DFT results

| compound | symmetry | functional | result |
|---|---|---|---|
| La3ScS6 | Pnnm | DFT-r2SCAN | mean Bader basin volume (La) 20.5 Å³; mean Bader basin volume (Sc) 10.3 Å³; mean Bader basin volume (S) 27.5 Å³ |
| GdYbSe3 | Cmcm | r²SCAN+rVV10 | mean Bader basin volume (Gd) 17.5 Å³; mean Bader basin volume (Yb) 15.0 Å³; mean Bader basin volume (Se) 31.5 Å³ |
| Pd3As | I-4 | DFT-r2SCAN | mean Bader basin volume (Pd) 15.8 Å³; mean Bader basin volume (As) 13.8 Å³ |
| Nb2RhZn | Pmmm | DFT-r2SCAN | mean Bader basin volume (Nb) 14.8 Å³; mean Bader basin volume (Rh) 18.4 Å³; mean Bader basin volume (Zn) 14.6 Å³ |
| InBrCl4 | C2/c | r²SCAN+rVV10 | mean Bader basin volume (In) 13.6 Å³; mean Bader basin volume (Br) 34.2 Å³; mean Bader basin volume (Cl) 30.1 Å³ |
| Ge2SeS | R3m | r²SCAN+rVV10 | mean Bader basin volume (Ge) 22.2 Å³; mean Bader basin volume (Se) 28.4 Å³; mean Bader basin volume (S) 27.0 Å³ |
| Li2YBiTe4 | P2/m | r²SCAN+rVV10 | mean Bader basin volume (Li) 4.3 Å³; mean Bader basin volume (Y) 16.5 Å³; mean Bader basin volume (Bi) 25.5 Å³; mean Bader basin volume (Te) 45.2 Å³ |
| Y2Sc3Se6 | C2/m | DFT-r2SCAN | mean Bader basin volume (Y) 15.4 Å³; mean Bader basin volume (Sc) 11.4 Å³; mean Bader basin volume (Se) 32.2 Å³ |